Simulation summary

1. InGa3Al2N6 (P31m), (10-10) surface, 14.5 Å film: PET-MAD-S 1.6 (machine-learned potential) γ$_{surf}$ 2.11 J/m^2
2. ordered PbSe$_{0.8}$Te$_{0.2}$ (I4/mmm, #139): DFT-r2SCAN calculated smallest direct gap 0.564 eV
3. Sr4AuN2I (R-3m): DFT-HSE06 calculated maximum bandgap in the neighbourhood of the Fermi energy 1.371 eV, calculated energy separation between the highest filled and lowest empty states 1.371 eV
4. ordered ScPtGa$_{1.5}$Al$_{0.5}$ (Cm, #8), (010) facet, d$_{slab}$ = 10.5 Å: v2-sregTM vacuum work function 4.44 eV
5. Co$_2$Ni, slab cut parallel to the (001) plane, roughly 10 Å in thickness, a {100} face of the cubic parent, outermost cobalt substituted with iron: DFT-HSE06 net magnetic moment μ 1.76 Bohr magnetons per atom
6. BaAg2Al2 (I4/mmm), neutral Ag vacancy, 25-atom cell: DFT (LDA) electronic density of states near the Fermi level (within about 0.4 eV) 0.561 states/eV per atom
7. ordered Hf$_{0.5}$Ti$_{1.5}$Mn (P4/mmm, #123), (101) facet, d$_{slab}$ = 8.6 Å: DFT-PBEsol net magnetic moment μ 0.16 Bohr magnetons per atom
8. Sc$_6$InN$_7$ (R-3, #148), neutral Sc vacancy defect (v$_{\mathrm{Sc}}$), relative to the pure elements, supercell of 28 atoms: DFT-PBEsol (remark: doubtful) defect formation enthalpy ΔH$_f$ 9.46 eV
9. Y4AgIn (P4/mmm), (110) surface, 5.0 Å film: DFT (LDA) electronic density of states near the Fermi level (within about 0.2 eV) 1.634 states/eV per atom
10. Sc$_2$Pd$_3$Sn$_2$ (R3m, #160), neutral Pd vacancy defect (v$_{\mathrm{Pd}}$) (14-fold site), relative to the pure elements, supercell of 28 atoms: DFT-r2SCAN defect formation enthalpy ΔH$_f$ 0.86 eV
11. Zr$_3$GeN$_2$ (P6$_3$/mmc, #194), Nb substituting for Zr (Nb$_{\mathrm{Zr}}$) (3-fold site), substituted fraction x = 1/18: DFT-PBEsol substitution energy 1.00 eV
12. VNbO$_4$ (Pmma, #51), neutral O self-interstitial (O$_{\mathrm{i}}$), relative to the pure elements, supercell of 24 atoms: DFT-HSE06 (remark: doubtful: it includes the strain energy of another functional's geometry) defect formation enthalpy ΔH$_f$ -1.18 eV